Simulation summary

orthorhombic BPd2 [Pnnm], Cu-on-Pd substitution (Cu_Pd), 1 in every 16 substituted | DFT (PBEsol) | substitutional energy 1.07 eV
triclinic As3Ga2In [P1], Pb-on-In substitution (Pb_In), 1 in every 6 substituted | MS-B86bl (remark: doubtful: it includes the strain energy of another functional's geometry) | substitutional energy 1.05 eV